SnBaF6 (space group R-3)
functional: r²SCAN+rVV10
ρ: 5.41 g/cm³
formation energy with respect to competing phases: -121 meV per atom
crystal binding energy relative to isolated atoms: 4.80 eV/atom

Ga2Sb2Te5 (space group P-3m1)
functional: rev-vdW-DF2
atomic volume: 32.3 Å³/atom

Ga2RuNi (space group P4/mmm), (211) face, no spin
functional: r2SCAN meta-GGA
surface energy: 1.71 J m-2

Ta5ScC5 (space group Cm), no spin
functional: r2SCAN meta-GGA
atomic volume: 12.1 Å³/atom

CaSiB2O6 (space group R-3)
functional: HSE06 hybrid DFT
calculated energy gap: 7.90 eV

AlGePo (space group R-3m)
functional: r²SCAN+D4
formation enthalpy: -0.17 eV/atom

ZnMg3Te4 (space group P-43m)
functional: r²SCAN+rVV10
net magnetic moment μ: 0.00 μB/atom

TaSb (space group P213)
functional: r2SCAN meta-GGA
formation enthalpy: 0.02 eV/atom

wadeite-type SnRb2Si3O9, (10-10) face
functional: r²SCAN+rVV10
EA (semi-local DFT): 1.83 eV
ionisation energy I at the semilocal level: 6.72 eV

1T-HfTe2
functional: r2SCAN meta-GGA
net magnetic moment μ: 0.00 μB/atom

ZrGa4O8 (space group C2/m)
functional: HSE06 hybrid DFT
formation enthalpy: -2.31 eV/atom

Ag2HgSiTeSe3 (space group Cm), (010) surface
functional: the study of adsorption in HSE06 (starting from r²SCAN+rVV10's structures)
CO adsorption energy (HSE06): -0.29 eV

V2Ba3O8 (space group R-3m)
functional: DD-r²SCANH with spin-orbit coupling
difference between the lowest direct and fundamental band gaps (E_dir − Eg) in DD-r2SCANH: 0.18 eV

PdAl4Si (space group R-3m)
functional: r2SCAN meta-GGA
shear modulus: 38 GPa
E: 101 GPa

PdBa2 (space group Pnma), (101) face
functional: r2SCAN meta-GGA
surface energy: 0.32 J m-2

MoK2O4 (space group C2/m)
functional: r2SCAN meta-GGA
self-trapped electron level depth: 2.30 eV
energy gain on self-trapping of an excess electron: 1.00 eV
depth of the self-trapped electron level on Mo: 2.30 eV

Sc2CuSe (space group Cmcm)
functional: r2SCAN meta-GGA
calculated energy gap: 0.00 eV

WSn16Ca7O32 (space group P1)
functional: r2SCAN meta-GGA
formation enthalpy: -1.97 eV/atom

Nb5Ge (space group Cmmm), Fe_{i}
functional: r2SCAN meta-GGA
Fe–host binding energy for a single guest atom: -2.52 eV
ΔV_rel(Fe_i): 16.4 Å3
ΔM_tot of the cell on adding one Fe atom: 0.99 μB

GaIn6Bi17O36 (space group P1)
functional: r²SCANh
net magnetic moment μ: 0.00 μB/atom

Ir2Tb2Ge (space group C2/c)
functional: r2SCAN meta-GGA
bulk elastic modulus: 128 GPa

InAuZr (space group P-62m)
functional: r²SCAN+rVV10
atomic volume: 20.4 Å³/atom

NbTlOI4 (space group C2)
functional: HSE06 hybrid DFT
calculated energy gap: 0.99 eV

Cu2BeSiTe4 (space group I-42m)
functional: an optimally tuned hybrid (PBE-based)
tuned fraction of short-range exact exchange: 31.1 %
⟨r²⟩ − ⟨r⟩² of the Wannier function used for tuning: 3.19 Å²